Crystal; Symmetry; Case; Theory; Remark; Result; expt.
monoclinic Be3CdS2Te2; Pm; -; r2SCAN; -; calculated min. direct gap 1.819 eV; -
monoclinic ordered Ga0.5Al0.5Sb; P2/m; -; PBEsol; -; "G_VRH 25.89 GPa; E_VRH 66.19 GPa; νH 0.278; Vickers hardness HV from an empirical formula 3.910 GPa; speed of sound (longitudinal, polycrystalline) 4.188 km/s; transverse acoustic velocity vT in polycrystalline form 2.321 km/s"; Ga0.5Al0.5Sb (alloy, F-43m): Knoop hardness = 335 kgf/mm² (polycrystal)
CoMn; Pm-3m; -; r2SCAN; -; "DOS within ~0.2 eV of EF 0.752 states/eV per atom; mean Fermi speed 3.619 10⁵ m/s; spin polarization P close to the Fermi level 83.90 %; highest spin moment of any atom 3.075 μB"; -
rhombohedral InBP2; R3m; -; PBEsol; -; "c33 243.1 GPa; c44 41.24 GPa; νH 0.288; Vickers hardness HV from an empirical formula 6.449 GPa; speed of sound (longitudinal, polycrystalline) 5.731 km/s; transverse acoustic velocity vT in polycrystalline form 3.129 km/s"; -
PdAlSn; F-43m; -; PBEsol; -; bulk modulus K 105 GPa; -
cubic ordered Mg0.5Zn0.5TlF3; Fm-3m; -; HSE06; -; average volume per atom 14.1 Å^3/atom; -
tetragonal Ni2LuSi2; I4/mmm; uniaxially strained by +2% along [100]; r2SCAN; without LO-TO splitting; highest-frequency Γ mode without LO–TO splitting 428 cm⁻¹; -
rhombohedral ZnHg6S2Se5; R3m; sheared by +2.25% between the [0001] and [1-100] axes; r2SCAN; without LO-TO splitting; highest-frequency Γ mode without LO–TO splitting 259 cm⁻¹; -
orthorhombic AgRbO2; Pmmm; -; r2SCAN; without LO-TO splitting; highest-frequency Γ mode without LO–TO splitting 571 cm⁻¹; -
rock-salt InN; Fm-3m; +3% uniaxial strain along [110], other dimensions held; r2SCAN; -; wavenumber of the lowest-lying optical phonon at the Brillouin zone centre (negative if imaginary) 227.2 cm⁻¹; -
2H-WSe2; P63/mmc; -1% uniaxial strain along [11-20]; PBEsol on HSE06 bands + SOC; -; "Tr(μh)/3 at T = 300 K 393.1 cm2/V·s; μp (∥ stress, 300 K) 426.2 cm2/V·s; average hole mobility perpendicular to the stress at 300 K 376.5 cm2/V·s"; unstrained WSe2 (P63/mmc): hole mobility = 80 cm²/(V s)
tetragonal CuNa2AsTe4; I-42m; -; PBEsol; -; ΔEf -0.17 eV atom⁻¹; -
TiTe2; R-3m; -; optB86b-vdW; -; "DOS within ~0.2 eV of EF 0.507 states/eV per atom; mean Fermi speed 4.156 10⁵ m/s"; -
hexagonal Al3La2Ge; P-6m2; -; r2SCAN; -; ρλ figure of merit for c-axis transport 26.82 10⁻¹⁶ Ω m²; -
rhombohedral SnPbNa2Cl6; R3; -; PBEsol; -; average volume per atom 28.0 Å^3/atom; -
Mg2Al2S3Te2; P-3m1; -2.4% biaxial strain in the (0001) plane; HSE06+D3; -; "lattice parameter a 3.834 Å; unit-cell edge length c 16.27 Å; theoretical density 3.639 g/cc; mean NN distance 2.401 Å; minimum first-shell coordination distance d_min of Al 2.159 Å; distance from aluminum to the furthest atom in its first coordination sphere 2.159 Å"; -
wolframite-type WMgO4; P2/c; -; HSE06; -; ΔEf -2.45 eV atom⁻¹; formation enthalpy = -345.2 kcal/mol (298 K)
tetragonal In2Zr2Sc4ON; I4/mmm; -; PBEsol; -; average volume per atom 17.3 Å^3/atom; -
rhombohedral TlRbSe; R3m; -; r²SCAN+D3(BJ)-ATM; -; ΔEf -0.87 eV atom⁻¹; -
WSTe; R3m; +2% biaxial strain in the (0001) plane; r²SCAN+rVV10; -; average volume per atom 22.4 Å^3/atom; -
AgZn2AlO4; I-42m; -; LDA; doubtful: the gap is so narrow that the bands may be inverted; me* 0.22 m₀; -
orthorhombic GaIn2P3; Cmc2_1; -; r2SCAN; -; calculated min. direct gap 1.267 eV; -
CsTlZrF6; P312; -; BEEF-vdW; -; average volume per atom 24.9 Å^3/atom; -
orthorhombic BN; Fmm2; under biaxial strain of +2% in the (010) plane; rev-vdW-DF2; -; wavenumber of the lowest-lying optical phonon at the Brillouin zone centre (negative if imaginary) 750.6 cm⁻¹; -
orthorhombic Ga5N2As3; Imm2; constrained to the Ga5N2P3 lattice; PBEsol; -; wavenumber of the lowest-lying optical phonon at the Brillouin zone centre (negative if imaginary) 43.83 cm⁻¹; -
trigonal Sn2Sb2Te5; P-3m1; -; HSE06; -; calculated min. direct gap 0.503 eV; -
TaHfVN3; P-6; -; SevenNet-0 (machine-learned potential); -; bulk modulus K 246 GPa; -
tetragonal NiLaMgSi2; I-4m2; constrained to the MgLaPdSi2 lattice; PBEsol; -; "DOS within ~0.2 eV of EF 0.299 states/eV per atom; Drude plasma frequency for light polarized along c 3.037 eV; orientation-averaged ρλ product 21.82 10⁻¹⁶ Ω m²; ab-plane ρ × λ 20.66 10⁻¹⁶ Ω m²; ρλ figure of merit for c-axis transport 24.60 10⁻¹⁶ Ω m²"; -
tetragonal PdCo2FeN; P4/mmm; sheared by +1.12% between the [110] and [001] axes; r2SCAN; -; calculated band-gap energy 0.00 eV; -
tetragonal ZnAu2SiTe4; I-42m; -; HSE06; -; calculated band-gap energy 0.29 eV; -
ScAl2N3; P-6m2; -1.5% uniaxial strain along [1-100]; HSE06; -; "calculated min. direct gap 3.749 eV; total energy per atom referenced to zero strain 1.371 meV atom⁻¹; uniaxial tensile stress (negative in compression) -2.498 GPa"; -
orthorhombic Al2CuCo; Cmme; -; MS0; -; average volume per atom 12.1 Å^3/atom; -